Simulation summary

| compound | symmetry | case | theory | remark | density of states within about 0.2 eV of the Fermi energy [states/eV per atom] |
|---|---|---|---|---|---|
| Au2Cu | #139 | (001) face, 22.9 Å film | r2SCAN+rVV10 | doubtful | 0.245 |
| ScAuIn | #194 | (10-10) face, 16.5 Å film | SOGGA | - | 0.611 |
| BaZnAl3 | - | (100) film, about 13 Å thick, with Mg for the outermost Zn | DFT-PBEsol | - | 0.439 |
| Pt3Zn2 | #166 | (10-11) face, 4.8 Å film | BEEF-vdW | - | 0.663 |
| Ni2CuAl2 | #156 | (11-20) face, 7.9 Å film | TM | - | 0.546 |
| TaPtSe3Te | #8 | 2D slab, 1 layer | rVV10 | - | 0.684 |
| Ag9Cu | P4/mmm | (101) surface, 8.5 Å film | DFT-r2SCAN | - | 0.289 |
| BaRh2Si2 | #14 | (010) face, 13.3 Å film | DFT-HSE06 | - | 0.278 |